the reaction Al(CH2CHCH2)(N(CH3)2)* → Al(N(CH3)2)* + CH2CHCH2* on Al-terminated NiAl(100); r2SCAN+rVV10//rev-vdW-DF2 (remark: the same calculation in rev-vdW-DF2 missed its lab check); E_a from the adsorbed reactant: 0.92 eV
HfSiO₄ in I4₁/amd, (Y_Hf–Hᵢ) defect complex, lowest-energy configuration for each charge state; HSE06 (remark: the supercell may bias an open shell's anisotropy; not checked against measurements); rate of change of the formation energy with equibiaxial tensile strain in (001), charge +1, Fermi level at the top of the valence band: -194 meV/%; strain derivative of the defect formation energy for uniaxial stress along [100] (tensile strain positive), charge state +1, E_F at the VBM, minimum over defect orientations: -112 meV/%; max ∂E_form/∂ε for [100] uniaxial stress, tension positive, maximum taken over orientations, charge state q = +1, ε_F = VBM: -73 meV/%